Simulation summary

With r2SCAN meta-GGA, we obtain for BaFe2GeN2 in No. 11 a resistivity times mean free path along worst axis of 542 ×10⁻¹⁶ Ω m².
Calculations on Sr2Pd6GaSi in No. 12 with r2SCAN meta-GGA yield a resistivity times mean free path along worst axis of 29.0 ×10⁻¹⁶ Ω m².
Calculations on WNi12Al3 in No. 123 with r2SCAN meta-GGA yield a resistivity times mean free path along worst axis of 65.8 ×10⁻¹⁶ Ω m² and a spin polarisation of current of 13 %.
Calculations on Zr6IrZn5 in No. 65 with r2SCAN meta-GGA yield a resistivity times mean free path along worst axis of 32.8 ×10⁻¹⁶ Ω m².
With r2SCAN meta-GGA, we obtain for Zr4BiAs2P in P-6m2 a resistivity times mean free path along worst axis of 63.5 ×10⁻¹⁶ Ω m².
Calculations on PdCuAs in I4mm with r2SCAN meta-GGA yield a resistivity times mean free path along worst axis of 9.92 ×10⁻¹⁶ Ω m².
Calculations on Cr6RuIr5 in No. 71 with r2SCAN meta-GGA yield a resistivity times mean free path along worst axis of 9.19 ×10⁻¹⁶ Ω m².
Calculations on Zr2FeCo3 in No. 166 with r2SCAN meta-GGA yield a resistivity times mean free path along worst axis of 16.7 ×10⁻¹⁶ Ω m² and a spin polarisation of current of 46 %.
Calculations on Pd8AgTe2 in C2/m with r2SCAN meta-GGA yield a resistivity times mean free path along worst axis of 23.0 ×10⁻¹⁶ Ω m².
Calculations on NiRhAl2 in No. 123 with r2SCAN meta-GGA yield a resistivity times mean free path along worst axis of 11.7 ×10⁻¹⁶ Ω m².
With r2SCAN meta-GGA, we obtain for LaTaIr in No. 129 a resistivity times mean free path along worst axis of 15.7 ×10⁻¹⁶ Ω m².
Calculations on Mn3FeN in No. 65 with r2SCAN meta-GGA yield a resistivity times mean free path along worst axis of 33.8 ×10⁻¹⁶ Ω m².